Simulation summary

Within transition-state theory on r2SCAN+rVV10, the reaction In-O + NH3 → In-NH2 + H-O of one molecule with one In-O bond in In$_{2}$O$_{3}$ (amorphous) (one reaction site selected for a low transition state, bond length 2.1 Å, 5 O on the attacked In, 4 In on the leaving O, angles to that bond at O of 109°, 122° and 123°) (remark: not checked against measurements; a learned potential made the glass; other bonds change too; the search is unsure in glasses with a metal; includes the molecule's move from another atom, where it may react more easily; leaves out any barrier to the bond's final parting; no tunnelling or back reaction) is found to have a decadic logarithm of the rate coefficient in s⁻¹ for a molecule in the site neighbouring the bond at 400 °C of 12.5 and a decadic logarithm of the rate coefficient in s⁻¹ for a molecule in the site neighbouring the bond at 900 °C of 12.8.
Within HSE06 on r2SCAN geometries, an O atom (bonded to 3 In and 1 Ga; to 2 In and 1 Ga without the defect; 3.65 Å from the defect) at an O vacancy (charge +2; the missing O was bonded to 3 In and 1 Ga; nearest metals In at 2.4 Å, In at 2.4 Å, Ga at 2.5 Å, In at 2.6 Å and Ga at 3.1 Å) in amorphous InGaO_x (In/Ga = 1/1) (remark: such values missed their lab check; a learned potential made the glass; includes a lasting rearrangement of the glass) is found to have a C_Q (e²qQ/h) of ¹⁷O of -2.25 MHz.
a Ge dangling bond (backed by three Ge) near the interface of GeO2 on Ge(001) (1.5 Å into the Ge from interface 2, total charge 0, reaction: Ge• + HF → Ge-F + H) was studied in HISS (remark: one path at one site in one model; not checked against measurements), where its reaction energy at infinite separation of reactants and products equals 1.29 eV.
Sr on Hf's site next to Ta on Hf's site in monoclinic HfO2 (space group P21/c) (charge -2, spin 1/2, about C1 symmetry, nucleus: O with 1 Ta at 2.04 Å and 2 Hf at 2.06 to 2.12 Å, 2.04 Å from the atom with the most spin) was studied in r2SCAN on HSE06 geometries (remark: the sign means little, as η is near 1), where its eQV_zz/h at the ¹⁷O nucleus equals 1.61 MHz.
Within HSE06, an O atom (bonded to 2 Si at 1.62 to 1.64 Å with an angle of 167°; 3.8 Å from the defect's centre; 1.1 Å into the amorphous SiO2 from the interface) at a Si dangling bond (backed by three Si, a model of the Pb1 centre) with added Br (charge 0; at the interface) in a stack of SiO2 on Si(001) (remark: one small model of the interface) is found to have a net charge on O from ground-state IAO population analysis of -0.90 e.
CH$_{3}$O adlayer on the Co/Si-terminated CoSi$_{2}$(110) surface (simulation cell of 1.21 nm² in the surface plane) was studied in optB88-vdW//rev-vdW-DF2 (remark: not checked against measurements; the surface itself rearranges), where its average formation energy ΔE$_{form}$ per adsorbed species at 10.7 adsorbates/nm², with gaseous CH$_{4}$, H$_{2}$O and H$_{2}$ as references equals 0.54 eV.
P trapped at a vacancy in Co (space group Fm-3m) (ferromagnetic, vacancies in equilibrium, under 1 bar of P2, if no compound forms) was studied in r2SCAN on rescaled RPBE geometries (remark: not checked against measurements; this functional tends to overestimate metals' moments; beyond the dilute limit, so only a formal value), where its base-10 logarithm of the solid solubility of phosphorus at 100 °C in atoms per matrix atom equals 10.4, its base-10 logarithm of the solid solubility of phosphorus at 400 °C in atoms per matrix atom equals 4.1 and its base-10 logarithm of the solid solubility of phosphorus at 800 °C in atoms per matrix atom equals 1.2.
Within TASK on r2SCAN geometries, hydrogen-doped GeO$_{2}$ in the rutile (P42/mnm) structure (H on 1.04% of O sites, 7.5×10²⁰ H atoms per cm³) (neutral dopants in a periodic supercell, undoped r2SCAN lattice parameters, without SOC) (remark: the same calculation in HSE06 missed its lab check; the mass is rough, as the band is strongly mixed) is found to have an optical effective mass of electrons m*$_{opt}$ of 0.712 m₀ and a bare free-carrier plasmon energy of 1.20 eV.
Within r2SCAN+rVV10 on rescaled rev-vdW-DF2 geometries, substitutional Ir at the Ti site 2.8 Å below the Si/Ti-terminated C54-TiSi$_{2}$(131) surface (indexed with a < b < c) (remark: the same calculation in rev-vdW-DF2 missed its lab check on pure metals) is found to have an energy to replace one titanium atom with iridium using the elemental solids as reservoirs of 0.79 eV and an E$_{segr}$ from a like site at 4.6 Å depth to this site (negative if exothermic) of 0.32 eV.
A Ga atom (neighbours O at 1.80, 1.84, 1.87 and 1.88 Å; nearest metal Ga at 2.93 Å; 2.28 Å from the defect) at interstitial H (charge +1; as a hydroxyl; nearest metals Ga at 2.3 Å, Ga at 2.4 Å, Ga at 2.6 Å, Ga at 3.3 Å and Ga at 3.3 Å) in amorphous GaZnO_x (Ga/Zn = 2/1) was studied in HSE06 on r2SCAN geometries (remark: such values missed their lab check; a learned potential made the glass), where its C_Q(⁷¹Ga) equals -17.7 MHz and its quadrupolar asymmetry parameter η$_{Q}$ equals 0.81.
Migration of the Ir interstitial in hexagonal titanium (space group P6$_{3}$/mmc, hexagonal) was studied in PBEsol on r2SCAN geometries (remark: the same calculation in r2SCAN missed its lab check), where its energy of the highest transition state relative to the substitutional impurity equals 1.82 eV.
the first transition state in the aqueous cleavage of the Si-O bond of Si(OH)3-OB(OH)3⁻ (a cluster model of borosilicate glass) by HO2⁻ (keeping its O-O bond) (3 further explicit waters, etchant at 1 mol/L, associative path; at this point: Si-O forms) was studied in ωB97M-V/SMD//B3LYP-D4 (remark: continuum solvation is poor at so high a charge), where its Wiberg bond order (WBO) of the silicon–oxygen bond to the leaving group equals 0.72, its q$_{IAO}$(central Si) equals 1.87 e, its q$_{IAO}$(leaving O) equals -0.91 e and its Wiberg bond index (WBI) for the incipient Si–O bond equals 0.23.